Compound; Space group; Case; Theory; Result
VN; P-6m2; Co migration by the vacancy mechanism, on V's site, paired with a vacancy of V; r²SCAN; "net Bader charge of the Co atom in the transition state 0.76 e; Co magnetic moment at the saddle point 1.70 Bohr magnetons; transition-state relaxation volume 0.2 Å^3; shortest Co-N interatomic distance at the saddle point 1.99 Å; shortest Co-V interatomic distance at the saddle point 2.30 Å"
adsorbate-free (111) surface of CoSi2 with Si/Co/Si as its top three atomic layers; -; "surface Co atom (bonded to 7 Si, and to 2 C of the adsorbate; 0.4 Å below the adsorbate-free surface's top heavy atom) beside intact adsorbed CpH, coverage 0.91 per nm²"; r²SCAN on r²SCAN+rVV10 geometries; "Co Bader charge (ground state) -0.73 e; Co Bader charge (core-hole state, incl. hole charge) -0.52 e"
tetragonal dimolybdenum nitride (Mo2N); I41/amd; Co diffusing by the vacancy mechanism, on Mo's site, paired with a vacancy of Mo; r²SCAN; "net Bader charge of the Co atom in the transition state 0.26 e; Co magnetic moment at the saddle point 1.38 Bohr magnetons; transition-state relaxation volume -4.9 Å^3; shortest Co-N interatomic distance at the saddle point 2.05 Å; shortest Co-Mo interatomic distance at the saddle point 2.45 Å"
Ta; P42/mnm; interstitial Co; r²SCAN; "partial charge on cobalt from Bader analysis -1.48 e; local magnetic moment on Co 0.0 Bohr magnetons; trace of the relaxation volume tensor 11.9 Å^3; shortest Co-Ta interatomic distance 2.20 Å"